Within HSE06 hybrid DFT, orthorhombic barium zinc oxysulfide (100) in Pca2₁ (slab thickness = 12.5 Å) is found to have a calculated minimum direct energy gap of 3.152 eV. hexagonal Hf₆HgBiPb intermetallic in P6̄ was studied in rMGGAC, where its electronic DOS in a window of about ±0.4 eV centered on the Fermi energy equals 0.548 states/eV per atom.